1. Si, substitutional Bi dopant (Bi$_{\mathrm{Si}}$): HSE06 hybrid DFT (remark: a further charge may be stable; this method missed its lab check) maximum stable charge state 1 e, lowest stable charge state 0.00 e
2. the gas-phase reaction RuO4 + Si(NH2)4 → RuO3(NHSi(NH2)3)(OH), second reactant: a molecular model of an amino group; surface modeled: silicon nitride: ωB97M-V//ωB97X-D3(BJ) (remark: not checked against measurements; spin-contaminated; part of the path wasn't followed, so the barrier may be higher) enthalpy of the singlet transition state relative to the separated reactants at 298 K 130.1 kJ/mol
3. gaseous WCl5(C2H4)⁻, triplet, anion of: pentachloro(ethylene)tungsten: ωB97X-D3(BJ) largest angle subtended at W by two Cl atoms 178 degrees
4. reaction of adsorbed RhCl(CO)$_2$ with adsorbed O to give adsorbed RhCl(CO) and adsorbed CO$_2$ on Rh(111) pre-covered with 6.0 O atoms per nm², slab area 1.01 × 10⁻¹⁴ cm² per cell: r²SCAN+rVV10//rev-vdW-DF2 (remark: the same calculation in rev-vdW-DF2 missed its lab check on clean surfaces' barriers; the layer rearranges into a higher form than its reference, and a lower one may exist; the barrier may be too low, as DFT didn't follow the whole path; the clean surface's value is doubtful; the slab's lower magnetic state isn't used) difference in gas-referenced transition-state energy between the covered and clean surfaces (covered − clean) 1.23 eV
5. the gas-phase dissociative electron attachment e⁻ + B(allyl)Me2 → BMe2⁻ + allyl: PBE0-D3(BJ)//ωB97X-D3(BJ) (remark: not checked against measurements) thermochemical threshold E$_{th}$(0 K) 3.67 eV
6. c-BP, interstitial Mg atom (Mg$_{\mathrm{i}}$), net charge +2 per defect, number density 1 x 10^20/cm^3, scattering by free charge carriers excluded: PBEsol (partly with r²SCAN force constants) + T-matrix and Boltzmann transport (remark: the same calculation in r2SCAN missed its lab check on dopants that give free carriers; from a small supercell, whose images affect the defect strongly) phonon thermal conductivity at 300 K including only the defect's force-constant perturbation and not its mass 295 W/(m K)
7. antipolar orthorhombic (Pbca) ZrO2 with Gd on 6.25% of the cation sites and compensating vacancies on 1.56% of the O sites, clamped to the polar phase's (001) plane at -2% biaxial strain, in its own lowest orientation, one quasi-random Zr30Gd2O63 cell: r²SCAN+rVV10 average effective coordination number of Gd 6.4, mean interatomic distance from Gd to its bonded neighbors 2.293 Å, average effective coordination number of Zr 6.7, mean interatomic distance from Zr to its bonded neighbors 2.147 Å, average effective coordination number of O 3.4, mean interatomic distance from O to its bonded neighbors 2.150 Å
8. alpha-quartz SiO2 in P3221, C on Si's site next to N on O's site, charge 0, spin 1/2, about C1 symmetry, nucleus: Si with 3 O at 1.61 to 1.62 Å and 1 N at 1.74 Å, 1.74 Å from the atom with the most spin: r²SCAN on HSE06 geometries (remark: the isotropic part lacks core polarization) A$_{iso}$(²⁹Si) 42.1 MHz, axial component b of the ²⁹Si hyperfine tensor (A∥ = a + 2b) -0.99 MHz
9. rhombohedral AlLaO$_3$ in R$\bar{3}$c, La vacancy neighboring the O vacancy (V$_{\mathrm{La}}$–V$_{\mathrm{O}}$), energetically preferred configuration in each charge state: DD-r²SCAN (remark: rough, as the host's stress is far from linear; depends on the cell's size; not checked against measurements) minimum principal component of the elastic dipole tensor, charge state +1, Fermi level at the valence band maximum (positive for expansion) -4.3 eV, middle principal elastic dipole moment at charge +1, Fermi level at VBM (sign convention: positive expands the crystal) 1.9 eV, most positive principal value of the elastic dipole tensor for charge state +1, Fermi level pinned at the VBM (positive for an expansive defect) 12.2 eV
10. bare molybdenum(110), reaction C2H5S* + H2 → EtSH + H* at a full inhibitor layer of ethanethiol (bound by EtSH → C2H5S* + ½ H2; 5.9 per nm²), 10 Pa gas pressure, 1.54 nm² cell: transition-state theory on optB88-vdW//r²SCAN+rVV10 (remark: r2SCAN+rVV10 missed its lab check on layers' densities and losses; a higher saddle may lie on the way; an unconfirmed saddle; the loss may only thin the layer; with estimated vibrations) log10(r$_{net}$ / s⁻¹) per site at 150 °C, competing reactions neglected -11.5, log10(r$_{net}$ / s⁻¹) per site at 250 °C, competing reactions neglected -7.9, log10(r$_{net}$ / s⁻¹) per site at 350 °C, competing reactions neglected -5.6, log10(r$_{net}$ / s⁻¹) per site at 450 °C, competing reactions neglected -4.1
11. gas-phase dissociation Rh(allyl)3⁻ (rearranged) → Rh(allyl)2⁻ + allyl: ωB97M-V//ωB97X-D3(BJ) (remark: not checked against measurements) dissociation energy (T = 0 K) 0.65 eV
12. gaseous NiBr(NH2), name: amidobromonickel: B2GP-PLYP-D3(BJ)//ωB97X-D3(BJ) (remark: not checked against measurements; a ground state's spin is unsure) adiabatic IP 9.40 eV
13. gas-phase reaction e + RhF(NH$_2$) → NH$_2$⁺ + RhF + 2e: CCSD(T)//ωB97X-D3(BJ) (remark: not checked against measurements; a ground state's spin is unsure) thermochemical threshold E$_{th}$(0 K) 13.99 eV
14. gaseous GeHCl2, name: dichlorogermyl radical: ωB97M-V//ωB97X-D3(BJ) E(cation, optimized) − E(cation, neutral geometry) -1.13 eV, negative-ion energy change on relaxing from the neutral's geometry -0.88 eV
15. complexation equilibrium [Zn(H$_2$O)$_6$]²⁺ + Br⁻ ⇌ [ZnBr(H$_2$O)$_5$]⁺ + H$_2$O in water: DLPNO-CCSD(T)/CBS//B3LYP-D4 plus ωB97M-V/SMD solvation with no outer waters (remark: the same calculation in ωB97M-V/SMD missed its lab check; the method's mean absolute error on like measurements is 9.5 log units) base-10 logarithm of the binding constant K at 25 °C 6.7
16. InGaZnO4 in P2/m, Al on Ga's site next to a vacancy of Zn, Ga and Zn ordered in rows, charge -1, spin 1/2, about C1 symmetry, nucleus: O with 1 Ga at 1.90 Å and 1 Zn at 1.99 Å, with the most spin: PBEsol on HSE06 geometries (remark: this charge is never the stable one) isotropic hyperfine interaction with the oxygen-17 nucleus -20.2 MHz, ¹⁷O axial hyperfine parameter b with A∥ = a + 2b -80.5 MHz, ¹⁷O quadrupole coupling constant -6.84 MHz, spin-up minus spin-down electron count in the atom's Voronoi cell 0.549 electrons